Computed values

r²SCAN predicts that interstitial fluorine in amorphous indium gallium zinc oxide (In:Ga:Zn = 5:1:6) (fluoride site at q = -1, bond lengths F–Zn 1.98 and 2.29 Å, F–In 2.14 Å, E_F at the CBM, referenced to ½F2) (remark: a learned potential made the glass; not checked against measurements; one site in one model) has a ΔE_f (charge -1) of -3.30 eV.
HSE06 on r2SCAN+rVV10 geometries gives polar orthorhombic ZrO2 (Pca21) with clustered Ge dopants on 12.5% of the cation sites (stress-free Zr28Ge4O64 supercell, uniform ferroelectric switching through the tetragonal phase) a calculated E_gap (at the transition state) of 5.26 eV.
RPBE//rev-vdW-DF2 predicts that Al(C2H5)3 adsorbed on the C2H5-precovered Al-terminated θ-CuAl2(001) surface (6.2 C2H5/nm²) (supercell area of 1.46 nm²) (remark: the same calculation in rev-vdW-DF2 missed its lab check on clean surfaces; the surface itself rearranges; it binds differently on the clean surface) has a change in adsorbate binding energy from the clean surface (positive = weakened, negative = strengthened) of 0.38 eV.
r2SCAN-D4//ωB97X-D3(BJ) predicts that the gas-phase reaction of RuCl4 with H2 giving the oxidative-addition product RuH2Cl4 (remark: the same calculation in ωB97M-V missed its lab check on activation energies; a ground state's spin is unsure; spin-contaminated; part of the path wasn't followed, so the barrier may be higher; a far lower saddle may exist) has a ΔH‡ (298 K, singlet, vs. separated reactants) of 78.7 kJ/mol.
optB86b-vdW predicts that a 5-layer stack of WSe2 in AbA CaC AbA BaB AbA stacking (registry given bottom first, anions in caps) (remark: not checked against measurements) has a valence band edge referenced to the upper vacuum level of -5.064 eV and a conduction-band minimum (CBM) measured from the upper-surface vacuum level of -3.995 eV.
r2SCAN with half a core hole predicts that an O atom (neighbours Ga at 1.86 Å (which has 4 O), Ga at 1.87 Å (4 O), Ga at 1.89 Å (5 O)) in amorphous form of Ga2O3 (pristine structure from quench run 1, 1 eV line broadening, absolute energy scale set by the measured peak of ZnO) (remark: such values missed their lab check; a learned potential made the glass) has an O K-edge onset energy (σ = 0.25 Mb) of 533.22 eV, a spectral centroid E_c of the oxygen K-edge absorption in the range 528 to 548 eV of 539.46 eV, an O K-edge XAS peak position (1st of 3 peaks) of 536.8 eV, an absorption peak position E_peak at the O K edge (peak 2 of 3) of 539.8 eV and an energy of the 3rd of 3 peaks in the O K-edge XAS spectrum of 547.3 eV.
r²SCAN predicts that an extra Sr atom in FSG dielectric (SiOF) (7% F) (total charge +2, sample mean over the set of cells) (remark: not checked against measurements; the glass is a bond-switching model) has an E_m (10 Å, from lowest-energy site) of 0.94 eV.
r2SCAN+rVV10 with HSE06 band edges predicts that Sb on Cd's site in wurtzite CdS (space group P63mc) (in the growth that favours it most, with chemical potentials relative to the elements of 0 eV for Sb and -1.04 eV for Cd) (remark: an unsure finite-size correction; not checked against measurements) has a formation energy at the VBM for charge state +3 of -0.72 eV.
HSE06 on r2SCAN geometries gives an In atom (neighbours O at 2.19, 2.20, 2.21, 2.22, 2.24 and 2.33 Å; nearest metal Zn at 3.02 Å; 4.65 Å from the defect) at an O vacancy (charge +1; the missing O was bonded to 3 In and 1 Zn; nearest metals In at 2.2 Å, In at 2.2 Å, Zn at 2.7 Å, In at 2.8 Å and Zn at 3.7 Å) in amorphous mixed oxide of indium, gallium and zinc in the atomic proportions 10:1:1 (remark: a learned potential made the glass; this form is never the stable one in HSE06) a local s spin magnetization inside the PAW sphere of 0.005 electrons, a p-electron spin moment of the atom within its PAW sphere of 0.004 electrons and a d contribution to the atomic spin moment inside the PAW sphere of 0.002 electrons.
transition-state theory on ωB97M-V//r2SCAN+rVV10 predicts that tetrakis(dimethylamido)hafnium adsorbed on a full inhibitor layer of HCOOH (bound by HCOOH + NH2* → CHO2* + NH3; 4.3 per nm²) on amorphous Si3N4 with surface densities of 4.3 NH2 and 4.3 NH per nm² (lateral cell area 1.16 nm², under 10 Pa of gas) (remark: not checked against measurements; one patch of a glass that a learned potential made; the slab has a lower form; with estimated vibrations) has a lg θ_eq for molecular adsorption at 250 °C, with no reactions considered of -7.1.
RPBE//rev-vdW-DF2 gives the reaction CHCHCHC* → CHCHC* + CH* on Rh(111) an E_a from the adsorbed reactant of 0.94 eV.
r2SCAN on r2SCAN+rVV10 geometries predicts that a surface Si atom (bonded to 4 O, and to N of the adsorbate; 1.5 Å below the adsorbate-free surface's top heavy atom) beside intact adsorbed pyridine on surface of dried amorphous SiO2, with exposed Si atoms under strain and 1.4 free OH per square nanometre (θ = 0.69 nm⁻²) (remark: one small patch, and a learned potential made the glass; the surface is metastable, as it has a lower form) has a net Bader charge of the silicon atom in the ground state of 3.21 e and a Bader atomic charge q(Si) in the core-hole final state, hole charge counted of 3.30 e.